DFT results

Calculations on an In atom (bonded to 5 O and 1 H; to 5 O without the defect; 1.96 Å from the defect) at interstitial H (charge -1; as H on metal; nearest metals In at 1.9 Å, In at 2.0 Å, Ga at 2.7 Å, In at 3.1 Å and Zn at 3.2 Å) in a-In–Ga–Zn–O with cation ratio In:Ga:Zn = 2:3:1 with r²SCAN (remark: not checked against measurements; a learned potential made the glass; usually not the lowest form at this charge; includes a lasting rearrangement of the glass; without the cell's charged background, about 0.2 eV higher per unit of positive charge; with the core hole its sign may differ) yield an initial-state chemical shift of the In 1s binding energy from its mean in the defect-free film of 0.03 eV and an initial-state In 1s core-level binding energy shift relative to the same atom in the defect-free structure of 0.07 eV. With r²SCAN, we obtain for an In atom (bonded to 5 O; 2.63 Å from the defect) at two interstitial H from a split H2 (charge 0; as one H on metal and a hydroxyl; the metals nearest to either H are In at 1.8 Å, Zn at 2.3 Å, In at 2.6 Å, In at 2.8 Å and In at 3.2 Å) in amorphous In-Zn oxide (In:Zn = 5:1) (remark: not checked against measurements; a learned potential made the glass; with the core hole its sign may differ) an initial-state chemical shift of the In 1s binding energy from its mean in the defect-free film of 0.01 eV and an initial-state In 1s core-level binding energy shift relative to the same atom in the defect-free structure of 0.36 eV. Calculations on an In atom (bonded to 6 O; 3.85 Å from the defect) at interstitial H (charge -1; as a hydroxyl; nearest metals In at 2.4 Å, In at 2.6 Å, Zn at 2.7 Å, Zn at 2.7 Å and In at 2.8 Å) in amorphous ternary oxide containing indium and zinc in a mole ratio of 2 to 1 with r²SCAN (remark: not checked against measurements; a learned potential made the glass; it may ionize in a larger cell; metals trap two of the electrons, and in HSE06 such forms are almost never as stable as charge +1; without the cell's charged background, about 0.2 eV higher per unit of positive charge; with the core hole its sign may differ) yield an initial-state chemical shift of the In 1s binding energy from its mean in the defect-free film of -0.67 eV and an initial-state In 1s core-level binding energy shift relative to the same atom in the defect-free structure of 0.04 eV. Calculations on an In atom (bonded to 5 O; 3.85 Å from the defect) at an O vacancy (charge +2; the missing O was bonded to 1 In and 2 Ga; nearest metals Ga at 2.6 Å, In at 2.7 Å, In at 2.9 Å, Ga at 2.9 Å and Ga at 3.5 Å) in amorphous In-Ga oxide (In:Ga = 2:1) with r²SCAN (remark: not checked against measurements; a learned potential made the glass; includes a lasting rearrangement of the glass; without the cell's charged background, about 0.2 eV higher per unit of positive charge; with the core hole its sign may differ) yield an initial-state chemical shift of the In 1s binding energy from its mean in the defect-free film of -0.20 eV and an initial-state In 1s core-level binding energy shift relative to the same atom in the defect-free structure of -0.37 eV. With r²SCAN, we obtain for an In atom (bonded to 5 O; to 6 O without the defect; 2.48 Å from the defect) at an O vacancy with one H 2.9 Å away (charge -1; as H on metal; the missing O was bonded to 2 In, 1 Ga and 1 Zn; the metals nearest to the vacant site are In at 1.4 Å, Ga at 1.7 Å, In at 2.5 Å, Zn at 2.5 Å and In at 3.6 Å) in a-In–Ga–Zn–O with cation ratio In:Ga:Zn = 3:1:1 (remark: not checked against measurements; a learned potential made the glass; metals trap two of the electrons, and in HSE06 such forms are almost never as stable as charge +1; without the cell's charged background, about 0.2 eV higher per unit of positive charge; with the core hole its sign may differ) an initial-state chemical shift of the In 1s binding energy from its mean in the defect-free film of 0.13 eV and an initial-state In 1s core-level binding energy shift relative to the same atom in the defect-free structure of 0.46 eV. With r²SCAN, we obtain for an In atom (bonded to 5 O; 3.29 Å from the defect) at an O vacancy (charge +2; the missing O was bonded to 1 In and 1 Ga; nearest metals In at 2.3 Å, Zn at 2.9 Å, Ga at 3.1 Å, In at 3.2 Å and In at 3.3 Å) in amorphous InGaZnO4 (cooled at 3 K/ps) (remark: not checked against measurements; a learned potential made the glass; includes a lasting rearrangement of the glass; without the cell's charged background, about 0.2 eV higher per unit of positive charge; with the core hole its sign may differ) an initial-state chemical shift of the In 1s binding energy from its mean in the defect-free film of 0.34 eV and an initial-state In 1s core-level binding energy shift relative to the same atom in the defect-free structure of 0.30 eV. Calculations on an In atom (bonded to 6 O; 2.88 Å from the defect) at interstitial H (charge +1; as a hydroxyl; nearest metals In at 2.5 Å, In at 2.5 Å, Ga at 2.5 Å, Ga at 2.5 Å and In at 2.9 Å) in a-In–Ga–Zn–O with cation ratio In:Ga:Zn = 2:1:1 with r²SCAN (remark: not checked against measurements; a learned potential made the glass; without the cell's charged background, about 0.2 eV higher per unit of positive charge; with the core hole its sign may differ) yield an initial-state chemical shift of the In 1s binding energy from its mean in the defect-free film of 0.37 eV and an initial-state In 1s core-level binding energy shift relative to the same atom in the defect-free structure of 0.12 eV. Calculations on an In atom (bonded to 6 O; 3.65 Å from the defect) at an O vacancy with one H 2.1 Å away (charge -1; as H on metal; the missing O was bonded to 2 In and 1 Ga; the metals nearest to the vacant site are Ga at 1.6 Å, In at 2.0 Å, In at 2.2 Å, In at 3.7 Å and Ga at 3.7 Å) in amorphous ternary oxide containing indium and gallium in a mole ratio of 1 to 1 with r²SCAN (remark: not checked against measurements; a learned potential made the glass; it may ionize in a larger cell; metals trap two of the electrons, and in HSE06 such forms are almost never as stable as charge +1; without the cell's charged background, about 0.2 eV higher per unit of positive charge; with the core hole its sign may differ) yield an initial-state chemical shift of the In 1s binding energy from its mean in the defect-free film of 0.08 eV and an initial-state In 1s core-level binding energy shift relative to the same atom in the defect-free structure of -0.13 eV. Calculations on an In atom (bonded to 6 O; 2.74 Å from the defect) at interstitial H (charge -1; as a hydroxyl; nearest metals Ga at 2.4 Å, Ga at 2.5 Å, Zn at 2.5 Å, In at 2.7 Å and In at 2.7 Å) in a-In–Ga–Zn–O with cation ratio In:Ga:Zn = 3:2:1 with r²SCAN (remark: not checked against measurements; a learned potential made the glass; it may ionize in a larger cell; metals trap two of the electrons, and in HSE06 such forms are almost never as stable as charge +1; without the cell's charged background, about 0.2 eV higher per unit of positive charge; with the core hole its sign may differ) yield an initial-state chemical shift of the In 1s binding energy from its mean in the defect-free film of -0.06 eV and an initial-state In 1s core-level binding energy shift relative to the same atom in the defect-free structure of 0.04 eV.